Simulation summary

Ti2FeIr2PdTl2 (space group P-4m2), on the lattice of Ti2FeIr2PdAl2; TM; density of states within about 0.2 eV of the Fermi level 0.492 states/eV per atom; spin polarisation near the Fermi level 34.45 %; largest spin moment on one atom 1.025 μB
Pd7PbP2 (space group I4/mmm), +2.4% biaxial strain in the (001) plane; r2SCAN (remark: doubtful); density of states within about 0.2 eV of the Fermi level 0.486 states/eV per atom